r²SCAN gives Mo3 Nb1 Ta1 W1 (Pm) a V/N of 16 Å3/atom.